polar orthorhombic ZrO2, Au_Zr
functional: r2SCAN with HSE06 band edges
zero phonon line (hole capture at charge -2): 2.98 eV
relaxation energy (hole capture at charge -2): 1.00 eV
mean phonon energy (hole capture at charge -2): 60 meV
lower bound on the Huang Rhys factor (hole capture at charge -2): 16.6
classical barrier to nonradiative capture (hole capture at charge -2): 0.98 eV
emission peak if radiative (hole capture at charge -2): 1.98 eV

AlCdSbS (R3m, rhombohedral), V_Cd
functional: r2SCAN+rVV10 with HSE06 band edges
remark: further charges may be stable
zero phonon line (electron capture at charge -1): 0.43 eV
relaxation energy (electron capture at charge -1): 0.55 eV
mean phonon energy (electron capture at charge -1): 26 meV
lower bound on the Huang Rhys factor (electron capture at charge -1): 21.1
classical barrier to nonradiative capture (electron capture at charge -1): 0.01 eV